Computed values

Formula; Space group; System; Theory; Remark; Activation energy for vacancy-mediated diffusion at equilibrium, referenced to the most stable site [eV]
tungsten (W); Im-3m; Mo impurity; optB86b-vdW on r2SCAN geometries; the same calculation in r2SCAN missed its lab check on differences between solutes; 4.96
rhenium (Re); P6_3/mmc; Al impurity; PBEsol on r2SCAN geometries; the same calculation in r2SCAN missed its lab check on differences between solutes; 5.05
rhodium (Rh); Fm-3m; Si impurity; RPBE on r2SCAN geometries; the same calculation in r2SCAN missed its lab check on differences between solutes; 2.63
Ir; Fm-3m; dissolved Co; PBEsol on r2SCAN geometries; the same calculation in r2SCAN missed its lab check on differences between solutes; 4.37
ruthenium (Ru); P6_3/mmc; Na impurity; optB86b-vdW on r2SCAN geometries; the same calculation in r2SCAN missed its lab check on differences between solutes; 4.62
tantalum (Ta); Im-3m; Ag impurity; optB86b-vdW on r2SCAN geometries; the same calculation in r2SCAN missed its lab check on differences between solutes; 3.87
titanium (Ti); P6_3/mmc; Cu impurity; PBEsol on r2SCAN geometries; the same calculation in r2SCAN missed its lab check on differences between solutes; 3.01
hafnium (Hf); P6_3/mmc; W impurity; PBEsol on r2SCAN geometries; the same calculation in r2SCAN missed its lab check on differences between solutes; 3.07
niobium (Nb); Im-3m; Al impurity; optB86b-vdW on r2SCAN geometries; the same calculation in r2SCAN missed its lab check on differences between solutes; 3.25